{"formula": "trigonal La2PdPt3Ga3Al3", "sg": "P3m1, trigonal", "xc": "revTPSS", "remark": "doubtful: it includes the strain energy of another functional's geometry", "ΔH_mix relative to La2Pd4Ga3Al3 (P6/mmm) and La2Pt4Ga3Al3 (P6/mmm) [meV atom⁻¹]": -3.335}